Crystal; Symmetry; System; Functional; Remark; Result
Pb4CdS2Se3; R-3m; on the lattice of Pb4MgS2Se3; r2SCAN+SOC; doubtful; conduction-band effective mass 0.11 mₑ
Ag3In2Sn2; I4mm; -; DFT-PBEsol; -; density of states N(E) averaged over approximately EF ± 0.2 eV 0.315 states/eV per atom